Computed values

* BeOsSi in I4mm: HSE06 hybrid DFT computed energy band gap 1.2 eV
* Y2Sc3N5 in C2/m: LC-ωPBE computed energy band gap 5.6 eV
* TiAu2Al in Fm-3m: GGA-PBEsol computed energy band gap 0.0 eV
* Ca2MgSe3 in Immm: r2SCANh computed energy band gap 3.3 eV
* W2PtPd3 in Pmm2, on the lattice of Nb2PtPd3: HSE06 hybrid DFT computed energy band gap 0.0 eV
* Lu2C3N6 in R32: rSCAN computed energy band gap 4.0 eV
* Mg4Cd2TeSe5 in P1: HSE06 hybrid DFT computed energy band gap 2.6 eV
* Na2ZnHfSeS3 in Cm: HSE06 hybrid DFT computed energy band gap 2.7 eV